At the r2SCAN-D4/SMD//B3LYP-D4 level, the cleavage of the Si–N bond in the silicon nitride model cluster Si(OH)3-N(SiH3)2 by aqueous HF2⁻ in the presence of NH4⁺ (explicit solvation by 3 extra waters, 1 molar etchant in preassociated form, associative channel, distinct from the lowest channel identified) (remark: this method missed its lab check; ωB97M-V's Si-N barriers are far below those from measured etch rates) shows a ΔG‡ at 25 °C (maximum rise in G from the reactants or any prior minimum) of 66.0 kJ/mol.